Computed values

vdW-DF3-opt2 run on AlSc2B3N6 (space group P31m) (remark: doubtful: the cell and its end members may not have kept one structure) finished: energy of mixing from AlBN2 and ScBN2 in the P3m1 structure = 15.31 meV/atom